Simulation summary

Within ωB97X-D3(BJ), the pre-reaction complex of the gas-phase reaction HfI4 + SiCl(OSiH3)3 → HfClI3 + SiI(OSiH3)3 (singlet; second reactant: a molecular model of a chloride; surface modeled: silica) is found to have an entropy difference ΔS vs. free reactants (298 K, 1 bar) of -223.9 J/(mol K), a length of the additional Hf-O bond between the two reactants of 2.31 Å, a Mayer bond order (MBO) of the additional Hf–O bond linking the reactants of 0.28 and a net Hirshfeld charge on the first reactant moiety of -0.22 e.